DFT results

## ZnLa2MnO6 (space group R-3)
HSE results
calculated band gap: 3.4 eV

## LuScH2ClI3 (space group P3m1)
rVV10 results
remark: doubtful
mean electron mass: 1.06 m_e

## CuPRu (space group F$\bar{4}$3m, #216), lattice fixed to that of RuPtP
WC results
density of states within about 0.2 eV of the Fermi level: 0.550 states/eV per atom
mean Fermi velocity: 5.718 10⁵ m/s

## SbO2IF8 (space group P21/c)
rVV10 results
lowest optical phonon at the zone centre (negative if imaginary): 35.22 cm⁻¹

## Sr3ZrTi2O9 (space group P-3m1)
DD-RSH-CAM results
calculated band gap: 4.8 eV

## Cd$_4$CuO$_5$ (space group R3m, #160), at 8 gigapascals
r²SCAN results
net moment: 0.1 μB/atom

## AgF$_6$NiRb$_2$ (space group Fm$\bar{3}$m, #225)
WC results
calculated band gap: 0.0 eV

## Ge$_2$H$_6$O$_2$S (space group Cmcm, #63), uniaxial strain ∥ [010]: -1.5%
HSE06+D3 results
calculated smallest direct gap: 4.318 eV
hole mass (harmonic mean over directions): 1.552 m_e

## Ti3TaTl2C2 (space group P3m1), at 4.5 GPa
GGA-PBEsol results
density of states within about 0.2 eV of the Fermi level: 0.358 states/eV per atom

## GaLa$_6$Pb$_2$ (space group Amm2, #38)
LAK results
density of states within about 0.2 eV of the Fermi level: 0.941 states/eV per atom

## PbCdSe2 (space group Pmmn)
r²SCAN+rVV10 results
remark: without LO-TO splitting
top optical phonon: 203 cm-1

## CrNi3As2 (space group Ibam)
r²SCAN+rVV10 results
remark: doubtful: it includes the strain energy of another functional's geometry
energy of formation: -0.1 eV/atom

## AlFePt (space group P6$_3$/mmc, #194)
GGA-PBEsol results
density of states within about 0.2 eV of the Fermi level: 0.948 states/eV per atom
spin polarisation near the Fermi level: -61.10 %
shear modulus (Hill average): 37.29 GPa
Young's modulus (Hill average): 104.5 GPa
elastic constant C11: 279.1 GPa
elastic constant C12: 175.7 GPa

## AgF$_3$Li$_2$ (space group P$\bar{3}$m1, #164), at 6 gigapascals
GGA-PBEsol results
volume: 9 Å³/atom

## SrAl2TiO6 (space group R32), on the lattice of SrAl2ZrO6
DFT-LDA results
remark: doubtful
mean electron mass: 1.50 m_e

## BaHfO$_6$P$_2$ (space group R$\bar{3}$m, #166), lattice fixed to that of BaB$_2$HfO$_6$
MACE-MPA-0+D3(BJ) (machine-learned potential) results
remark: doubtful: a control may not isolate what it is meant to, or may not be quite as described
shear modulus (Hill average): 27.33 GPa
Young's modulus (Hill average): 74.86 GPa